Calculated properties

r2SCAN gives Cu$_3$TeS$_3$Br (#160) a ΔE$_{hull}$ of 53 meV atom⁻¹, an energy of cohesion of 3.25 eV atom⁻¹, a ρ$_{calc}$ of 4.98 g/cc and a ΔE$_f$ with SOC of -0.230 eV atom⁻¹.